Computed values

According to r²SCAN+rVV10, the reaction MoCl5 → MoCl4* + Cl* at a full inhibitor layer of aniline (bound by aniline → C6H6N* + ½ H2; 3.7 per nm²), less one molecule per cell, on Cu (110), bare (1.08 nm² cell) (remark: other bonds change too; the inhibitors move aside, over an unknown barrier) has a reacting Mo-Cl distance at the transition state of 3.07 Å, a reacting Mo-Cu distance at the transition state of 3.11 Å and a reacting Cl-Cu distance at the transition state of 2.18 Å.
At the r²SCAN+rVV10 level, the reaction MoCl5 → MoCl4* + Cl* at a full inhibitor layer of 1,2-ethanedithiol (bound by ethanedithiol → C2H5S2* + ½ H2; 3.4 per nm²) on clean (100) surface of TiN (1.78 nm² cell) (remark: other bonds change too; the inhibitors move aside, over an unknown barrier; the reference layer relaxed to a lower form) shows a reacting Mo-Cl distance at the transition state of 3.56 Å and a reacting Cl-Ti distance at the transition state of 2.32 Å.